Simulation summary

gas-phase ligand exchange Ti(N(CH3)2)2Cl2 + Al(CH3)3 → Ti(N(CH3)2)2(CH3)Cl + Al(CH3)2Cl
functional: ωB97M-V//ωB97X-D3(BJ)
remark: not checked against measurements
molar reaction enthalpy ΔrH at T = 298 K: 17.8 kJ/mol
reaction Gibbs energy ΔrG at 100 °C and 1 bar: 15.0 kJ/mol
reaction Gibbs energy ΔrG at 200 °C and 1 bar: 13.8 kJ/mol
reaction Gibbs energy ΔrG at 300 °C and 1 bar: 12.5 kJ/mol
reaction Gibbs energy ΔrG at 400 °C and 1 bar: 11.1 kJ/mol

wurtzite ZnO (P6_3mc), zinc vacancy defect paired with sulfur substituting for oxygen, charge +1, spin 1/2, about C1 symmetry, nucleus: O with 4 Zn at 1.93 to 2.01 Å, 3.7 Å from the atom with the most spin
functional: DD-PBE0 on HSE06 geometries
¹⁷O isotropic hyperfine coupling constant: -6.98 MHz
¹⁷O dipolar hyperfine coupling T (A∥ = a_iso + 2T): -3.61 MHz
¹⁷O quadrupolar coupling constant CQ: -0.92 MHz
N↑ − N↓ in the atom's Voronoi cell: 0.021 electrons